First-principles data

formula  space group  case  functional  result
Y₃Mn₂Ge₇  #65  -  LDA  density of states within about 0.4 eV of the Fermi level 0.581 states/eV per atom
iron digermanide  #140  Al substituting for Fe, 1 in 8  PBEsol  density of states within about 0.4 eV of the Fermi level 0.537 states/eV per atom; spin polarisation near the Fermi level -9.77 %; net spin moment of the cell 5.23 μB; largest spin moment on one atom 1.650 μB